Simulation summary

| crystal | method | remark | result |
|---|---|---|---|
| Ti3InN(100) (Pm-3m) on a GeTe(100) (Fm-3m) substrate, fit 3 | r²SCAN+rVV10 | this method failed a lab check: work of separation | work of interfacial separation 2.12 J/m2 |
| I4/mmm NbPd3(001) on Pm-3m FeCo(110) | r²SCAN+rVV10 | - | work of interfacial separation 4.65 J/m2; shortest interfacial contact distance 2.49 Å; contact potential across the interface -0.228 eV |
| CaZn2P2(10-11) (P-3m1) on a BaTiO3(100) (P4mm) substrate | r²SCAN+rVV10 | - | work of interfacial separation 1.28 J/m2; shortest interfacial contact distance 2.31 Å; interfacial dipole 0.0757 eV |
| Ba3Nb2O8(01-12) (R-3m) on a CuInSe2(110) (I-42d) substrate | r²SCAN+rVV10 | - | work of interfacial separation 0.813 J/m2; shortest interfacial contact distance 2.07 Å; interfacial dipole -1.71 eV |